First-principles data

With DFT (LDA), we obtain for trigonal Ga<sub>2</sub>SSe<sub>2</sub> (#164) (on the lattice of Sb2SSe2) an electronic DOS in a window of about ±0.2 eV centered on the Fermi energy of 0.390 states/eV per atom. With OFR2, we obtain for monoclinic CsAuTeSe<sub>2</sub> (#15) an average volume per atom of 32.8 Å³ per atom. With r2SCAN+D3(BJ), we obtain for monoclinic C<sub>5</sub>H<sub>11</sub>NO<sub>2</sub> (#14) (at 2 GPa) (remark: doubtful: two programs disagree under rVV10) an average electron effective mass of 3.19 m_0. Calculations on tetragonal TaNb<sub>9</sub> (#123) (-1% biaxial strain in the (001) plane) with rMS-RPBEl (remark: doubtful: the k-mesh, or the interpolation on it, may be too coarse) yield an electronic DOS in a window of about ±0.2 eV centered on the Fermi energy of 1.532 states/eV per atom. With DFT (r2SCAN), we obtain for orthorhombic Sn<sub>5</sub>STe<sub>4</sub> (#44) (at 2 GPa) an average volume per atom of 30.1 Å³ per atom. With r2SCAN+D3(BJ), we obtain for rhombohedral Pt<sub>3</sub>PdTe<sub>8</sub> (#166) (on the lattice of Pt3PdSe8) an electronic DOS in a window of about ±0.4 eV centered on the Fermi energy of 0.411 states/eV per atom. With DFT (r2SCAN), we obtain for orthorhombic Sr<sub>4</sub>Ag<sub>6</sub>AlGa (#42) a ρ<sub>calc</sub> of 5.734 g/cc, a ⟨d<sub>NN</sub>⟩ of 2.904 Å, a lattice parameter a of 8.249 Å, a lattice constant b of 9.464 Å, a c-axis lattice parameter of 16.24 Å and an average distance from the Ag site to its 3 nearest neighbors of 2.748 Å. Calculations on C10H14O4Ni (P-1) with hybrid DFT (HSE06) yield a calculated lowest direct band-gap energy E<sub>dir</sub> of 3.934 eV.